Computed values

crystal & case & functional & remark & isotropic ⁶⁹Ga hyperfine coupling a [MHz] & axial ⁶⁹Ga hyperfine coupling b (A∥ = a + 2b) [MHz] \\
\hline
wurtzite gallium nitride & Mn substituting for Ga next to Ca substituting for Ga (Mn$_{\mathrm{Ga}}$–Ca$_{\mathrm{Ga}}$), charge 0, spin 3/2, about Cs symmetry, nucleus: Ga with 4 N at 1.94 to 1.97 Å, 3.14 Å from the atom with the most spin, mean of 2 alike & HSE & the isotropic part lacks core polarization & 13.4 & 0.80 \\